Formula  Symmetry  Case  Functional  Maximum displacement of a host atom from its unrelaxed position [Å]
Pb3STe2  I4/mmm  neutral O interstitial, 30-atom cell  DFT (PBEsol)  0.541
trigonal SnGe₁₅ (tin germanide)  P3m1  neutral Sn self-interstitial (Snᵢ), 48-atom cell  DFT (PBEsol)  2.104
orthorhombic Ti-W compound TiW₂  Cmmm  neutral Ti vacancy (VTi), 36-atom cell  DFT (PBE)  0.103
hexagonal WMo₃Se₈ (tungsten molybdenum selenide)  P6̄m2  neutral interstitial F atom (Fᵢ), 36-atom cell  PBE+D3(BJ)  1.427
BaSr3F8  Pm-3m  neutral H interstitial, 24-atom cell  DFT (r2SCAN)  0.014
trigonal Se  P3₁21  neutral Se self-interstitial (Seᵢ), 27-atom cell  r2SCAN+D3(BJ)  0.976
hexagonal TaSiC₂  P6₃mc  neutral C self-interstitial (Cᵢ), 32-atom cell  DFT (PBE)  0.421
orthorhombic HfTiSi₄ (hafnium titanium silicide)  F222  neutral interstitial O atom (Oᵢ), 36-atom cell  DFT (PBEsol)  0.621